According to PW91, a (010) film of AgAl$_3$ (about 12 Å thick ({110} on the underlying cubic axes)) (remark: doubtful) has a DOS near E$_F$ (about ±0.2 eV) of 0.471 states/eV per atom.
At the rev-vdW-DF2 level, the $\mathrm{As_{Te}}$ defect in 2H-molybdenum ditelluride (1 in 16) (remark: doubtful) shows a substitution energy E$_{sub}$ of 0.71 eV.
According to DFT-HSE06, AlN in Fm-3m has a calculated largest E$_g$ near the Fermi energy of 6.068 eV and a calculated ε(lowest unoccupied) − ε(highest occupied) of 6.068 eV. In experiments on AlN (wurtzite, P63mc), the band gap is 6.2 eV (300 K, direct).
According to r2SCAN+rVV10, a (110) film of CoAl (cobalt aluminide) (about 10 Å thick, with Pt for the outermost Al) (remark: doubtful) has a work function of 5.37 eV.
At the DFT (LDA) level, WMoIrCo4Cu in Pm shows a DOS near E$_F$ (about ±0.4 eV) of 0.904 states/eV per atom.
According to PBE+D4, the $\mathrm{Cd_{Ga}}$ defect in In$_3$GaSe$_2$S$_2$ in P3m1 (under -3% of biaxial strain in the (0001) plane, 1 in 4) (remark: doubtful: the moment doesn't fit the electron count, so bands are partly filled on this k-mesh) has a total spin moment m$_s$ of the cell of 0.557 Bohr magnetons and a maximum spin magnetic moment on a single atom of 0.033 Bohr magnetons.
At the PET-OMAD-S (machine-learned potential) level, the PdNiSi$_2$ (010) surface in Pmn2$_1$ (5.4 Å film) shows a surface formation energy of 1.79 J m⁻².
At the DFT-PBE level, the $\mathrm{Al_{Zn}}$ defect in Mg$_2$CdZnO$_4$ in P4mm (1 in 4) (remark: doubtful) shows a total spin moment m$_s$ of the cell of 0.107 Bohr magnetons and a maximum spin magnetic moment on a single atom of 0.018 Bohr magnetons.
According to vdW-DF-C09, the (110) surface of CoAgAl2 in P4/mmm (6.1 Å film) has a DOS near E$_F$ (about ±0.2 eV) of 0.785 states/eV per atom and a maximum spin magnetic moment on a single atom of 0.009 Bohr magnetons.
At the DFT-PBEsol level, the Hf$_3$ZrN$_4$ (11$\bar{2}$0) surface in R$\bar{3}$m (6.4 Å film) shows a surface formation energy of 3.03 J m⁻².
According to DFT-r2SCAN, the (001) surface of Ta2WSi6 in C222 (6.5 Å film) has a DOS near E$_F$ (about ±0.2 eV) of 0.728 states/eV per atom.
According to DFT-r2SCAN, GeSiO$_4$ in P2 has a lattice constant a of 5.529 angstrom, a lattice parameter b of 4.951 angstrom, a unit cell dimension c of 8.592 angstrom, a theoretical density of 3.489 g cm⁻³, a mean nearest-neighbour (NN) spacing of 1.651 angstrom and a β (conventional cell) of 90.07 deg.